DFT results

KScHf2O6 (space group Amm2) by PBEsol → volume per atom 13.5 A^3/atom
rhombohedral ordered GeSe<sub>0.5</sub>Te<sub>0.5</sub> (space group R-3m, rhombohedral) by SevenNet-l3i5 (machine-learned potential) → volume per atom 24.9 A^3/atom
K2AgFeH6 (space group P4/mmm) by AM05 → volume per atom 11.8 A^3/atom
cubic CsRbCuInCl<sub>6</sub> (space group F-43m, cubic) by PBEsol → volume per atom 25.4 A^3/atom